Computed values

compound & symmetry & method & result \\
\hline
MoTeSe & P321, #150 & rev-vdW-DF2 & density ρ 6.99 g/cc; decomposition energy (negative if stable) 44 meV/atom \\
Zr3O3N2 & P-1, #2 & DFT (r2SCAN) & density ρ 5.11 g/cc; decomposition energy (negative if stable) 28 meV/atom; cohesive energy 7.27 eV atom⁻¹ \\